An O atom (bonded to 1 In and 2 Ga; 3.88 Å from the defect) at interstitial H (charge +1; as a hydroxyl; nearest metals Ga at 2.4 Å, Zn at 2.5 Å, Zn at 2.7 Å, Zn at 2.8 Å and Ga at 2.9 Å) in InGaZnO4 in the amorphous phase was studied in LAK on r2SCAN geometries (remark: such values missed their lab check; a learned potential made the glass; includes a lasting rearrangement of the glass), where its electric quadrupole coupling constant C_Q of the O-17 nucleus equals 5.19 MHz.